Calculated properties

Compound & Symmetry & Case & Theory & Remark & Result \\
\hline
Ga-site vacancy close to the Al2SiO5/GaN(0001) interface & - & 4.1-Å depth in GaN relative to interface 2, (000-1) (N-polar) GaN face adjoining Al2SiO5, bonded to 4 N atoms & TASK & one site in one model; the defect moves or rebonds away from this site; includes a wider rearrangement of the stack; not converged with the cell's size; an unsure charge correction; the same calculation in HSE06 missed its lab check & U_eff (q = +3) 0.13 eV \\
monoclinic HfO2 & P21/c & Sc on Hf's site next to interstitial Cu, net spin 1 μB at charge +1 and 0 μB at charge 0 & DD-r²SCAN & such values missed their lab check & reorganization energy in charge state +1, from the optimized geometry of charge state 0 1.74 eV; Huang–Rhys factor S for relaxation in charge state +1 from the geometry of charge state 0 66; ħΩ (charge +1, +1/0 configuration coordinate) 23 meV; reorganization energy in charge state 0, from the optimized geometry of charge state +1 1.43 eV; Huang–Rhys factor S for relaxation in charge state 0 from the geometry of charge state +1 61; ħΩ (charge 0, +1/0 configuration coordinate) 20 meV \\